clean (100)-oriented TiN surface, dimethylbis(methylcyclopentadienyl)hafnium adsorbed, supercell area 1.78 nm², p_gas = 10 Pa; transition-state theory on r2SCAN+rVV10 (remark: not checked against measurements); log10 of the equilibrium fractional coverage by the intact molecule, ignoring reactions (250 °C): -3.2
amorphous SiO2 with 4.1 OH per nm², dicarbonyl(cyclopentadienyl)(ethyl)ruthenium adsorbed on a full inhibitor layer of acetic acid (bound by AcOH + OH* → C2H3O2* + H2O; 3.4 per nm²), less one molecule per cell,, 1.45 nm² cell, gas at 10 Pa; transition-state theory on optB88-vdW//r2SCAN+rVV10 (remark: not checked against measurements; one patch of a glass that a learned potential made; the slab has a lower form; with estimated vibrations); log10 of the equilibrium fractional coverage by the intact molecule, ignoring reactions (250 °C): -6.1
amorphous Ta2O5 with 4.7 OH per nm², carrying the product of O-H* + RuCp2 → O-Ru(C5H5)* + CpH, H2 adsorbed, 1.27 nm² cell, gas at 10 Pa; transition-state theory on optB88-vdW//r2SCAN+rVV10 (remark: not checked against measurements; a bond of the adsorbed molecule is much longer than in the gas; one patch of a glass that a learned potential made; the reference surface relaxed to a lower form; the slab has a lower form); log10 of the equilibrium fractional coverage by the intact molecule, ignoring reactions (250 °C): -7.5
amorphous HfO2 with 6.7 × 10¹⁴ F atoms/cm², MoO2Cl2 adsorbed on a full inhibitor layer of (dimethylamino)trimethylsilane (bound by SiMe3(NMe2) + F* → C2H6N* + SiC3H9F; 2.5 per nm²), less one molecule per cell,, supercell area 1.19 nm², p_gas = 10 Pa; transition-state theory on optB88-vdW//r2SCAN+rVV10 (remark: not checked against measurements; one patch of a glass that a learned potential made; the slab has a lower form; with estimated vibrations); log10 of the equilibrium fractional coverage by the intact molecule, ignoring reactions (400 °C): -4.9
clean Cu(111), tricarbonyl(1,3-cyclohexadiene)ruthenium adsorbed on a full inhibitor layer of pyridine (bound by pyridine → C5H4N* + ½ H2; 4.7 per nm²), supercell area 1.48 nm², p_gas = 10 Pa; transition-state theory on r2SCAN+rVV10 (remark: not checked against measurements; with estimated vibrations); log10 of the equilibrium fractional coverage by the intact molecule, ignoring reactions (250 °C): -10.7
amorphous WO3 with 4.1 OH/nm² (model of the native oxide on W), H2 adsorbed on a full inhibitor layer of butylphosphonic acid (bound by BuPO3H2 + OH* → PC4H10O3* + H2O; 1.4 per nm²), supercell area 1.46 nm², p_gas = 10 Pa; transition-state theory on r2SCAN+rVV10 (remark: this method missed its lab check on layers' densities and losses; one patch of a glass that a learned potential made); log10 of the equilibrium fractional coverage by the intact molecule, ignoring reactions (250 °C): -8.1
clean W(110), tetrakis(dimethylamido)hafnium adsorbed on a full inhibitor layer of (tert-butyl)(dimethylamino)dimethylsilane (bound by SiMe2(tBu)(NMe2) → SiC8H20N* + ½ H2; 2.0 per nm²), less one molecule per cell,, supercell area 1.48 nm², p_gas = 10 Pa; transition-state theory on optB88-vdW//r2SCAN+rVV10 (remark: not checked against measurements; with estimated vibrations); log10 of the equilibrium fractional coverage by the intact molecule, ignoring reactions (250 °C): -9.4
OH-terminated wurtzite ZnO(0001) with a bridging hydroxyl density of 5.6 nm⁻², MoO2Cl2 adsorbed on a full inhibitor layer of (dimethylamino)trimethylsilane (bound by SiMe3(NMe2) + H* → SiC3H9* + C2H7N; 2.8 per nm²), supercell area 1.44 nm², p_gas = 10 Pa; transition-state theory on HSE06-D3(BJ)//r2SCAN+rVV10 (remark: not checked against measurements; the polar slab has an unscreened field; with estimated vibrations); log10 of the equilibrium fractional coverage by the intact molecule, ignoring reactions (400 °C): -10.6